compound; space group; theory; mean shortest distance from Cs to any other atom [angstrom]; mean shortest distance from Rb to any other atom [angstrom]
monoclinic CsRb7As2I2; Pm; DFT (r2SCAN); 3.676; 3.432